Calculated properties

the Wulff shape of antipolar orthorhombic (Pbca) Hf0.5Zr0.5O2, long axis a, with water at a chemical potential of -1.5 eV from a free molecule's energy at 0 K, built from the faces (001), (010), (011), (100), (201), (210), (211); r2SCAN+rVV10 (remark: not checked against measurements); area share of the (211) faces: 64 %; area share of the (100) faces: 9 %; area share of the (001) faces: 13 %; area share of the (010) faces: 14 %; area share of the (011) faces: 0.0 %; area share of the (201) faces: 0.0 %